DFT results

1. Na2TmReN4 [Pmn21]: r²SCAN shifted to the HSE06 gap index of refraction along a at a wavelength of 589 nm 2.44, index of refraction along b at a wavelength of 589 nm 2.25, index of refraction along c at a wavelength of 589 nm 2.35